Computed values

r2SCAN+rVV10 predicts that NaTcCl5 [C2/c] has an electrons per atom (filled shells, Tc 4d) of 5.1, a band centre from the valence band top (filled shells, Tc 4d) of -3.01 eV, an electrons per atom (filled shells, Cl 3p) of 5.4 and a band centre from the valence band top (filled shells, Cl 3p) of -2.43 eV.
r2SCAN gives CsTl2AsO4 [Imm2] an electrons per atom (filled shells, Cs 5p) of 5.9, a band centre from the valence band top (filled shells, Cs 5p) of -7.35 eV, an electrons per atom (filled shells, Tl 6s) of 1.8, a band centre from the valence band top (filled shells, Tl 6s) of -3.06 eV, an electrons per atom (filled shells, Tl 6p) of 0.7 and a band centre from the valence band top (filled shells, Tl 6p) of -2.65 eV.
r2SCAN+rVV10 gives YSe3 [C2] an electrons per atom (filled shells, Y 4d) of 1.8, an electrons per atom (filled shells, Se 4p) of 4.4 and a band centre from the valence band top (filled shells, Se 4p) of -2.47 eV.
r2SCAN gives K2TlF5 [Pnma] an electrons per atom (filled shells, F 2p) of 5.7 and a band centre from the valence band top (filled shells, F 2p) of -0.91 eV.
r2SCAN+rVV10 gives Y4SbTe2Se [P2/m] an electrons per atom (filled shells, Y 4d) of 2.2, a band centre from the Fermi level (filled shells, Y 4d) of -3.39 eV, an electrons per atom (filled shells, Sb 5s) of 1.5, a band centre from the Fermi level (filled shells, Sb 5s) of -10.20 eV, an electrons per atom (filled shells, Sb 5p) of 3.9 and a band centre from the Fermi level (filled shells, Sb 5p) of -3.23 eV.
r2SCAN+rVV10 predicts that C10H24Mn2O14 [P-1] has an electrons per atom (filled shells, O 2p) of 4.9 and a band centre from the valence band top (filled shells, O 2p) of -5.18 eV.
r2SCAN gives K2NaTlO3 [P2_1/c] an electrons per atom (filled shells, K 3p) of 6.0, a band centre from the valence band top (filled shells, K 3p) of -12.49 eV, an electrons per atom (filled shells, Tl 6s) of 1.0, a band centre from the valence band top (filled shells, Tl 6s) of -5.08 eV, an electrons per atom (filled shells, Tl 6p) of 0.8 and a band centre from the valence band top (filled shells, Tl 6p) of -1.70 eV.
r2SCAN predicts that SrMg2InGa [I4mm] has an electrons per atom (filled shells, In 5s) of 1.5, a band centre from the Fermi level (filled shells, In 5s) of -5.55 eV, an electrons per atom (filled shells, In 5p) of 3.2, a band centre from the Fermi level (filled shells, In 5p) of -1.68 eV, an electrons per atom (filled shells, Ga 4s) of 1.5 and a band centre from the Fermi level (filled shells, Ga 4s) of -6.09 eV.
r2SCAN gives Ba2Pt4Sn3Bi [P-4m2] an electrons per atom (filled shells, Ba 5p) of 6.0, a band centre from the Fermi level (filled shells, Ba 5p) of -13.57 eV, an electrons per atom (filled shells, Pt 5d) of 9.2, a band centre from the Fermi level (filled shells, Pt 5d) of -3.21 eV, an electrons per atom (filled shells, Sn 5s) of 1.6 and a band centre from the Fermi level (filled shells, Sn 5s) of -7.57 eV.
r2SCAN gives Y4MgZnAl2 [R-3m] an electrons per atom (filled shells, Y 4d) of 2.3, a band centre from the Fermi level (filled shells, Y 4d) of -1.65 eV, an electrons per atom (filled shells, Zn 3d) of 9.9, a band centre from the Fermi level (filled shells, Zn 3d) of -7.26 eV, an electrons per atom (filled shells, Al 3p) of 2.6 and a band centre from the Fermi level (filled shells, Al 3p) of -1.77 eV.
r2SCAN+U predicts that Co-1212 (Sr2YCu2CoO7) has an electrons per atom (filled shells, Y 4d) of 1.2, a band centre from the valence band top (filled shells, Y 4d) of -3.93 eV, an electrons per atom (filled shells, Cu 3d) of 9.2, a band centre from the valence band top (filled shells, Cu 3d) of -2.70 eV, an electrons per atom (filled shells, Co 3d) of 6.9 and a band centre from the valence band top (filled shells, Co 3d) of -4.73 eV.
r2SCAN+rVV10 predicts that NaTeBr4 [Cccm] has an electrons per atom (filled shells, Te 5s) of 1.9, a band centre from the Fermi level (filled shells, Te 5s) of -11.64 eV, an electrons per atom (filled shells, Te 5p) of 3.2, an electrons per atom (filled shells, Br 4p) of 5.4 and a band centre from the Fermi level (filled shells, Br 4p) of -2.71 eV.